Simulation summary

With DFT (PBE), we obtain for Si3P4 (P63/m) an incompressibility of 76 GPa.
With DFT (PBEsol), we obtain for Bi2WO6 (Cmce) (-1% uniaxial strain along [001]) (remark: doubtful) a direction-averaged hole mass mh (harmonic mean) of 1.805 m₀.